Within EAM (force field), the Mg-Zr-Ni compound MgZrNi2 (Fm-3m) (under +0.75% shear between [001] and [110]) is found to have a ΔE vs. the undeformed cell of 0.192 meV/atom and a τ of 0.512 GPa.

ordered Ag2AuTa0.5Nb0.5S4 (P-4m2) (biaxial ε_∥ = -3%, (001) plane) was studied in r²SCAN, where its ΔE vs. the undeformed cell equals 9.979 meV/atom and its average in-plane stress (σ_xx + σ_yy)/2 (tensile > 0) equals -2.084 GPa.

Within PET-MAD-S 1.6 (machine-learned potential), calcium cadmium zinc sulfide (CaCdZn2S4) (Amm2) (uniaxial strain ε = +1.5% along [100]) is found to have a ΔE vs. the undeformed cell of 0.956 meV/atom and a longitudinal stress in uniaxial tension (+) or compression (−) of 0.858 GPa.

magnesium lead iodide (MgPb2I6) (C2/m) (uniaxial strain ε = -1.5% along [010]) was studied in rVV10, where its ΔE vs. the undeformed cell equals 0.680 meV/atom and its longitudinal stress in uniaxial tension (+) or compression (−) equals -0.375 GPa.

PdP2 (C2/c) (-0.8% uniaxial strain along [001]) was studied in r²SCAN, where its ΔE vs. the undeformed cell equals 1.051 meV/atom and its longitudinal stress in uniaxial tension (+) or compression (−) equals -2.481 GPa.

Within MACE-MPA-0 (machine-learned potential), In2Se (diindium selenide) (P-3m1) (biaxial ε_∥ = -1%, (11-20) plane) is found to have a ΔE vs. the undeformed cell of 0.960 meV/atom and an average in-plane stress (σ_xx + σ_yy)/2 (tensile > 0) of -0.545 GPa.

Within PET-OMAD-S+D3(BJ) (machine-learned potential), hexagonal LiO (P63/mmc) (-1.5% uniaxial strain along [11-20], other dimensions held) is found to have a ΔE vs. the undeformed cell of 1.020 meV/atom and a longitudinal stress in uniaxial tension (+) or compression (−) of -2.873 GPa.

ordered Mo0.5W0.5Se1.75S0.25 (Cm) (-1.5% [001] uniaxial strain, lateral dimensions fixed) was studied in r²SCAN+D3(BJ), where its ΔE vs. the undeformed cell equals 2.933 meV/atom and its longitudinal stress in uniaxial tension (+) or compression (−) equals -3.154 GPa.

B2NP (I-42d) (uniaxial strain ε = +2% along [100]) was studied in vdW-DF-cx, where its ΔE vs. the undeformed cell equals 4.696 meV/atom and its longitudinal stress in uniaxial tension (+) or compression (−) equals 8.707 GPa.

cesium rubidium bismuth fluoride (CsRb2BiF6) (R3) (biaxial ε_∥ = -1%, (0001) plane) was studied in r²SCAN, where its ΔE vs. the undeformed cell equals 0.684 meV/atom and its average in-plane stress (σ_xx + σ_yy)/2 (tensile > 0) equals -0.455 GPa.

Rb2KTeH (P4/mmm) (+3% uniaxial strain along [100], other dimensions held) was studied in WC, where its ΔE vs. the undeformed cell equals 2.709 meV/atom and its longitudinal stress in uniaxial tension (+) or compression (−) equals 0.925 GPa.

Within rigid-ion Morse (force field), scandium zinc tin oxide (Sc2ZnSnO6) (R3) (uniaxial strain ε = +2% along [0001]) is found to have a ΔE vs. the undeformed cell of 3.042 meV/atom and a longitudinal stress in uniaxial tension (+) or compression (−) of 4.258 GPa.

MgSeO4 (magnesium selenate) (I-4) (under biaxial strain of +1.5% in the (001) plane, other dimensions fixed) was studied in GGA-PBEsol, where its ΔE vs. the undeformed cell equals 0.714 meV/atom and its average in-plane stress (σ_xx + σ_yy)/2 (tensile > 0) equals 0.401 GPa.

Cd2HgSeTe2 (Cm) (under +3.38% shear between [001] and [010]) was studied in r²SCAN, where its ΔE vs. the undeformed cell equals 2.421 meV/atom and its τ equals 0.693 GPa.

Hg2SeTe (P3m1) (+2.25% uniaxial strain along [1-100]) was studied in Stillinger-Weber (force field), where its ΔE vs. the undeformed cell equals 2.182 meV/atom and its longitudinal stress in uniaxial tension (+) or compression (−) equals 1.016 GPa.

magnesium silver aluminum selenide (Mg2AgAlSe4) (I-42m) (biaxial ε_∥ = +0.8%, (001) plane) was studied in BEEF-vdW, where its ΔE vs. the undeformed cell equals 0.456 meV/atom and its average in-plane stress (σ_xx + σ_yy)/2 (tensile > 0) equals 0.350 GPa.

Within DFT-LDA, ordered InTe0.5S0.5 (Pmn21) (uniaxial strain ε = -1% along [001]) (remark: doubtful: it relaxed to a cell whose proportions differ from the given one's by over 8%) is found to have a ΔE vs. the undeformed cell of 0.694 meV/atom and a longitudinal stress in uniaxial tension (+) or compression (−) of -0.825 GPa.

BaSeSO6 (R3) (under biaxial strain of +1.6% in the (0001) plane, other dimensions fixed) was studied in PET-OMAD-S+D3(BJ) (machine-learned potential), where its ΔE vs. the undeformed cell equals 2.242 meV/atom and its average in-plane stress (σ_xx + σ_yy)/2 (tensile > 0) equals 0.987 GPa.

ordered Ta0.5Nb0.5As0.5P0.5 (Pc) (biaxial ε_∥ = +1.5%, (010) plane) was studied in SOGGA, where its ΔE vs. the undeformed cell equals 9.780 meV/atom and its average in-plane stress (σ_xx + σ_yy)/2 (tensile > 0) equals 6.483 GPa.

Within r²SCAN+D3(BJ)-ATM, Sn3Si5GeC3 (Cm) (biaxial ε_∥ = +3%, (001) plane) is found to have a ΔE vs. the undeformed cell of 24.27 meV/atom and an average in-plane stress (σ_xx + σ_yy)/2 (tensile > 0) of 6.766 GPa.

Within EAM (force field), the Ta-Au compound TaAu (P4/nmm) (uniaxial strain ε = +2.4% along [100]) is found to have a ΔE vs. the undeformed cell of 2.822 meV/atom and a longitudinal stress in uniaxial tension (+) or compression (−) of 1.877 GPa.

NaBC (P63/mmc) (-3% biaxial strain in the (0001) plane) was studied in r²SCAN+D3(BJ)-ATM, where its ΔE vs. the undeformed cell equals 33.40 meV/atom and its average in-plane stress (σ_xx + σ_yy)/2 (tensile > 0) equals -20.38 GPa.

ordered PbSe0.5S0.25Te0.25 (Cm) (uniaxial strain ε = +1% along [001]) was studied in GGA-PBEsol, where its ΔE vs. the undeformed cell equals 0.460 meV/atom and its longitudinal stress in uniaxial tension (+) or compression (−) equals 0.518 GPa.

ordered In0.2Ga0.8P0.4As0.6 (R3m) (biaxial ε_∥ = -1.2%, (0001) plane) was studied in MACE-MPA-0 (machine-learned potential), where its ΔE vs. the undeformed cell equals 3.141 meV/atom and its average in-plane stress (σ_xx + σ_yy)/2 (tensile > 0) equals -1.805 GPa.

TeS2 (tellurium disulfide) (P-3m1) (biaxial ε_∥ = +1.5%, (0001) plane) was studied in rev-vdW-DF2, where its ΔE vs. the undeformed cell equals 3.474 meV/atom and its average in-plane stress (σ_xx + σ_yy)/2 (tensile > 0) equals 1.496 GPa.

Within r²SCAN, ordered Sc0.25In0.5Ga0.25N (C2/m) (under biaxial strain of +3% in the (010) plane, other dimensions fixed) (remark: doubtful: two programs disagree under PBEsol) is found to have a ΔE vs. the undeformed cell of 28.05 meV/atom.

Within r²SCAN, BaNiO3 (P63mc) (+0.8% uniaxial strain along [1-100]) (remark: doubtful) is found to have a ΔE vs. the undeformed cell of 0.375 meV/atom and a longitudinal stress in uniaxial tension (+) or compression (−) of 1.132 GPa.

Within SOGGA11, rutile germanium(IV) oxide (P42/mnm) (under +1.5% shear between [001] and [110]) is found to have a ΔE vs. the undeformed cell of 0.962 meV/atom and a τ of 2.139 GPa.

Within GFN1-xTB (tight binding), AgCu2I4 (P-42m) (+1.2% biaxial strain in the (001) plane) is found to have a ΔE vs. the undeformed cell of 0.904 meV/atom and an average in-plane stress (σ_xx + σ_yy)/2 (tensile > 0) of 0.334 GPa.

Pb6SSe5 (C2/m) (biaxial ε_∥ = -0.5%, (100) plane) was studied in GFN1-xTB (tight binding), where its ΔE vs. the undeformed cell equals 0.223 meV/atom and its average in-plane stress (σ_xx + σ_yy)/2 (tensile > 0) equals -0.326 GPa.

the V-Ni-Bi compound VNi6Bi (P4/mmm) (under biaxial strain of -3% in the (001) plane, other dimensions fixed) was studied in N12, where its ΔE vs. the undeformed cell equals 30.13 meV/atom and its average in-plane stress (σ_xx + σ_yy)/2 (tensile > 0) equals -14.21 GPa.

Within r²SCAN, Rb2Ca2SbBi (P4mm) (uniaxial strain ε = +1.5% along [100]) is found to have a ΔE vs. the undeformed cell of 0.963 meV/atom and a longitudinal stress in uniaxial tension (+) or compression (−) of 0.489 GPa.